DFT results

BeSO4 (I-4); r2SCAN+rVV10; theoretical density: 2.58 g cm⁻³; signed distance to the hull of all other phases (positive above): -174 meV atom⁻¹; cohesive energy (E_coh): 5.08 eV atom⁻¹ [expt.: density 2.5 g/cm³ (tetragonal, 298 K)]
Ag3IBr2Cl2 (C2/m, No. 12); r2SCAN+D4; theoretical smallest valence-to-conduction band separation at the same k-point: 0.95 eV